DFT results

monoclinic CsRb2KBr4 (space group P2/m) | r2SCAN+rVV10 | energy separation ΔE to the next valence band 0.00 eV
monoclinic AgGeSbO5 (space group C2/c) | r2SCAN | energy separation ΔE to the next valence band 0.01 eV
triclinic C12H14Br2N2PdS (space group P-1) | r2SCAN+rVV10 | energy separation ΔE to the next valence band 0.01 eV
tetragonal Cu4ZrS4 (space group I-42m) | r2SCAN | energy separation ΔE to the next valence band 0.00 eV
Na3Pr2HoSe6 (space group C2/m) | r2SCAN+rVV10 | energy separation ΔE to the next valence band 0.00 eV
monoclinic Se2Cl2 (space group P21/c) | r2SCAN+rVV10 | energy separation ΔE to the next valence band 0.00 eV
C21H18Si (space group P-1) | r2SCAN+rVV10 | energy separation ΔE to the next valence band 0.00 eV
monoclinic NaPtF5 (space group C2/c) | r2SCAN | energy separation ΔE to the next valence band 0.00 eV